NaYMnWO$_{6}$ in #4 by r2SCAN+U -> AFM ordering temperature (T$_{N}$) 5.8 K, mean-field critical temperature 9.6 K, asymptotic Curie temperature -22 K, magnon band width 1.6 meV, maximum magnon propagation speed 1.0 km/s, slowest magnon speed 0.42 km/s